Calculated properties

- Cs2RuCl2Br4 (space group I4/mmm): DFT-HSE06 density of states within about 0.4 eV of the Fermi level 0.005 states/eV per atom, largest spin moment on one atom 1.552 μB
- Co2FeAl (space group Fm-3m), Mo substituting for Fe, 1 in 8: DFT-PBEsol density of states within about 0.4 eV of the Fermi level 0.573 states/eV per atom, spin polarisation near the Fermi level -14.42 %, net spin moment of the cell 37.24 μB, largest spin moment on one atom 2.770 μB
- Zr2TaWC4 (space group P2/m): r2SCAN+SOC density of states within about 0.4 eV of the Fermi level 0.291 states/eV per atom
- RuRhPtAl3 (space group Amm2), neutral rhodium antisite on the platinum site (Rh_Pt), simulation box of 24 atoms: r2SCAN-L density of states within about 0.4 eV of the Fermi level 0.215 states/eV per atom
- Fe4Rh4Ni5 (space group P-1): r2SCAN+rVV10 density of states within about 0.4 eV of the Fermi level 0.680 states/eV per atom, spin polarisation near the Fermi level -35.10 %, largest spin moment on one atom 3.254 μB
- Cu2VSe2S2 (space group Cmm2): r2SCAN+D3(BJ) density of states within about 0.4 eV of the Fermi level 0.636 states/eV per atom, energy of mixing from Cu2VS4 and Cu2VSe4 in the P-42m structure -3.468 meV/atom
- La4AsTe3 (space group I4/mmm), chlorine at the tellurium position (Cl_Te) (site 1 of 2), doped with 16.7% chlorine: r2SCAN+rVV10+SOC density of states within about 0.4 eV of the Fermi level 0.589 states/eV per atom
- trigonal BaSi2 (space group P-3m1): r2SCAN-L density of states within about 0.4 eV of the Fermi level 0.295 states/eV per atom
- Nb3V4Sn2 (space group P-3m1), neutral tin antisite on the niobium site (Sn_Nb) (next to 6 Sn and 8 V), simulation box of 36 atoms: HISS (remark: doubtful: a missing or small moment may come from starting with too little spin, or none) density of states within about 0.4 eV of the Fermi level 0.586 states/eV per atom
- WTiMo2Te8 (space group P-6m2), antimony at the tellurium position (Sb_Te) (site 1 of 4), 1 out of 24: DFT (LDA) density of states within about 0.4 eV of the Fermi level 0.378 states/eV per atom
- NbMoS2Se2 (space group Imm2), As substituting for S (next to 3 Nb), 1 in 8: rVV10 density of states within about 0.4 eV of the Fermi level 0.438 states/eV per atom
- γ′-Cu3Al, magnesium at the aluminum position (Mg_Al), 1 out of 8: HSEsol density of states within about 0.4 eV of the Fermi level 0.249 states/eV per atom
- La6ZrO12 (space group R-3), neutral oxygen vacancy (V_O) (next to 1 Zr), simulation box of 38 atoms: DFT-HSE06 density of states within about 0.4 eV of the Fermi level 0.731 states/eV per atom
- Nb2MoCu (space group P4/mmm), tungsten at the molybdenum position (W_Mo), 1 out of 8: BEEF-vdW density of states within about 0.4 eV of the Fermi level 0.774 states/eV per atom
- Zr3CrAl2C2 (space group P3m1), manganese at the chromium position (Mn_Cr), 1 out of 4: DFT-PBEsol density of states within about 0.4 eV of the Fermi level 0.507 states/eV per atom, spin polarisation near the Fermi level 1.76 %, net spin moment of the cell 5.518 μB, largest spin moment on one atom 1.941 μB
- Ru2NiB2 (space group P4/mbm), copper at the ruthenium position (Cu_Ru), 1 out of 16: SCAN+rVV10 density of states within about 0.4 eV of the Fermi level 0.598 states/eV per atom
- RhPtO2 (space group R-3m): DFT-r2SCAN density of states within about 0.4 eV of the Fermi level 0.129 states/eV per atom
- Sc3O (space group R-3c), lanthanum at the scandium position (La_Sc), 1 out of 24: DFT-HSE06 density of states within about 0.4 eV of the Fermi level 0.700 states/eV per atom
- L12 CoPt3, nickel at the cobalt position (Ni_Co), 1 out of 8: DFT-HSE06 density of states within about 0.4 eV of the Fermi level 0.544 states/eV per atom, spin polarisation near the Fermi level -4.28 %, largest spin moment on one atom 2.463 μB
- NiO (space group Fm-3m), gold at the nickel position (Au_Ni), doped with 12.5% gold: DFT-PBEsol (remark: not the ground state; doubtful: the moment doesn't fit the electron count, so bands are partly filled on this k-mesh) density of states within about 0.4 eV of the Fermi level 0.664 states/eV per atom, spin polarisation near the Fermi level -28.55 %, net spin moment of the cell 10.25 μB, largest spin moment on one atom 1.395 μB
- Mn4GaGe3 (space group R3), neutral manganese vacancy (V_Mn) (next to 2 Ga, 5 Ge and 6 Mn), simulation box of 32 atoms: DFT-r2SCAN density of states within about 0.4 eV of the Fermi level 0.466 states/eV per atom, spin polarisation near the Fermi level -40.18 %, net spin moment of the cell 35.42 μB, largest spin moment on one atom 2.800 μB
- MgZnPt3Si (space group R3m): DFT (LDA) density of states within about 0.4 eV of the Fermi level 0.253 states/eV per atom
- Hf5TiSn2Ge (space group Amm2): DFT-r2SCAN density of states within about 0.4 eV of the Fermi level 0.453 states/eV per atom
- MgLaY (space group I4mm), indium at the magnesium position (In_Mg), 1 out of 9: r2SCAN+SOC density of states within about 0.4 eV of the Fermi level 1.174 states/eV per atom
- Ti2FeIr (space group P4/mmm), neutral iron antisite on the titanium site (Fe_Ti), simulation box of 32 atoms: MS0 density of states within about 0.4 eV of the Fermi level 0.513 states/eV per atom, spin polarisation near the Fermi level 32.87 %, net spin moment of the cell 7.2 μB, largest spin moment on one atom 2.686 μB
- ZrIrSn (space group P-62c), cadmium at the tin position (Cd_Sn), 1 out of 12: HISS density of states within about 0.4 eV of the Fermi level 0.241 states/eV per atom
- Zr2PdNiCu2Ga2 (space group P-4m2): r2SCAN+rVV10 density of states within about 0.4 eV of the Fermi level 0.388 states/eV per atom
- Ni3Bi2Se2 (space group I213), neutral nickel vacancy (V_Ni), simulation box of 28 atoms: DFT-HSE06 density of states within about 0.4 eV of the Fermi level 0.243 states/eV per atom
- BaIr2B2 (space group I4/mmm): SCAN density of states within about 0.4 eV of the Fermi level 0.250 states/eV per atom
- auricupride (AuCu3), lead at the gold position (Pb_Au), 1 out of 8: HSEsol density of states within about 0.4 eV of the Fermi level 0.221 states/eV per atom
- Pd2AuCu3 (space group P4/mmm): DFT-HSE06 density of states within about 0.4 eV of the Fermi level 0.180 states/eV per atom
- BaPd6Si4 (space group P-6m2): DFT-PBEsol density of states within about 0.4 eV of the Fermi level 0.423 states/eV per atom